Relaxed structures from a DFT study of the reaction SiH2I2* → SiHI2* + H* on Si-terminated tetragonal WSi2(112) precovered with 6.4 Br per nm²

They can include metastable forms and reference structures, such as a clean host or a free molecule. Learned potentials proposed many of the starting structures, and made any amorphous part.

A slab (Br8Si60W24), relaxed in rev-vdW-DF2 with the first 48 atoms held:
92
Lattice="12.8777 0 0 -3.2607 9.6582 0 0 0 27.5" pbc="T T F"
Si 3.079 3.092 6
Si 9.518 3.092 6
Si -0.154 6.311 6
Si 6.285 6.311 6
Si 3.051 9.531 6
Si 9.49 9.531 6
Si 5.51 2.3 6.67
Si 11.949 2.3 6.67
Si 2.276 5.519 6.67
Si 8.715 5.519 6.67
Si -0.957 8.739 6.67
Si 5.482 8.739 6.67
W 1.479 1.485 7.322
W 7.918 1.485 7.322
W 4.685 4.705 7.322
W 11.124 4.705 7.322
W 1.451 7.924 7.322
W 7.89 7.924 7.322
Si 3.887 0.671 7.973
Si 10.326 0.671 7.973
Si 0.654 3.89 7.973
Si 7.093 3.89 7.973
Si 3.86 7.109 7.973
Si 10.299 7.109 7.973
Si 3.085 3.098 8.643
Si 9.524 3.098 8.643
Si -0.148 6.317 8.643
Si 6.29 6.317 8.643
Si 3.057 9.537 8.643
Si 9.496 9.537 8.643
W 5.493 2.283 9.294
W 11.932 2.283 9.294
W 2.26 5.503 9.294
W 8.699 5.503 9.294
W -0.973 8.722 9.294
W 5.465 8.722 9.294
Si 1.462 1.468 9.946
Si 7.901 1.468 9.946
Si 4.668 4.688 9.946
Si 11.107 4.688 9.946
Si 1.435 7.907 9.946
Si 7.874 7.907 9.946
Si 3.893 0.676 10.616
Si 10.332 0.676 10.616
Si 0.66 3.896 10.616
Si 7.099 3.896 10.616
Si 3.866 7.115 10.616
Si 10.304 7.115 10.616
W 3.037 9.539 11.25
W 3.09 3.07 11.288
W 9.515 3.079 11.279
W -0.156 6.321 11.269
W 6.279 6.301 11.257
W 9.487 9.525 11.283
Si 5.447 2.338 11.899
Si 11.957 2.288 11.875
Si 2.291 5.511 11.885
Si 8.656 5.511 11.903
Si -0.948 8.732 11.877
Si 5.399 8.746 11.878
Si 8.07 1.423 12.603
Si 1.468 7.933 12.627
Si 11.132 4.684 12.731
Si 7.948 7.872 12.683
Si 1.492 1.445 12.755
Si 4.714 4.705 12.76
W 0.66 3.91 13.109
W 10.415 0.725 13.236
W 7.143 3.947 13.25
W 3.854 7.119 13.181
W 10.336 7.126 13.169
W 3.92 0.598 13.27
Si 9.6 3.061 13.864
Si 2.98 3.318 13.861
Si -0.13 6.236 13.855
Si 9.556 9.482 13.88
Si 6.248 1.53 14.01
Si 5.999 8.205 14.125
Si 9.045 5.399 14.367
Si -0.58 2.205 14.488
Si 2.261 5.612 14.548
Si 6.012 5.931 14.462
Si -0.808 8.534 14.507
Si 2.759 8.925 14.564
Br 3.433 1.878 15.657
Br 9.685 0.058 15.852
Br 6.899 2.898 15.852
Br -0.634 2.296 16.752
Br 2.068 5.311 16.784
Br 5.832 5.985 16.757
Br -1.117 8.428 16.751
Br 2.631 8.964 16.833
